Calculated properties

Within DFT (r2SCAN), the (151) surface of VCoB3 (space group Cmcm) (no spin) is found to have a surface energy of 2.74 J/m². ZnSiBi₂(100) surface (space group I-42d, tetragonal) was studied in r²SCAN+rVV10, where its surface energy equals 0.62 J/m².